Task: estimate the MEAM (force field) result for Fe8CoNi3 [C2/m] (remark: doubtful: the cell and its end members may not have kept one structure).
Answer: enthalpy of mixing ΔH_mix from the I4/mmm end members Fe2Co and Fe2Ni -0.834 meV/atom

Task: estimate the DFT-PBEsol result for Fe4CoNi [P2/m] (remark: doubtful: the cell and its end members may not have kept one structure).
Answer: enthalpy of mixing ΔH_mix from the I4/mmm end members Fe2Co and Fe2Ni 7.153 meV/atom

Task: estimate the DFT-r2SCAN result for Fe8Co3Ni [C2/m] (remark: doubtful: the cell and its end members may not have kept one structure).
Answer: enthalpy of mixing ΔH_mix from the I4/mmm end members Fe2Co and Fe2Ni -1.583 meV/atom